DFT results

crystal, space group, case, functional, remark, result
4H-silicon carbide, -, "(H(i) + P(C)) complex, 4H polytype, charge +1, spin 1/2, on the hexagonal site of C, about Cs symmetry, nucleus: C with 4 Si at 1.85 to 1.89 Å, 3.69 Å from the atom with the most spin", HSE06, this charge is never the stable one, isotropic ¹³C hyperfine coupling a 28.2 MHz; axial ¹³C hyperfine coupling b (A∥ = a + 2b) 3.19 MHz; net spin on the atom (in its Voronoi cell) 0.033 electrons; net s spin on the atom (in its PAW sphere) 0.004 electrons; net p spin on the atom (in its PAW sphere) 0.017 electrons
cubic carbon, Fd-3m, "C(i), charge +1, spin 1/2, about D2 symmetry, nucleus: C with 3 C at 1.28 to 1.41 Å, part of the defect and with the most spin, mean of 2 alike", r2SCAN on HSE06 geometries, in a test radical the isotropic part was over 25% off the all-electron value, isotropic ¹³C hyperfine coupling a 78.9 MHz; axial ¹³C hyperfine coupling b (A∥ = a + 2b) 47.7 MHz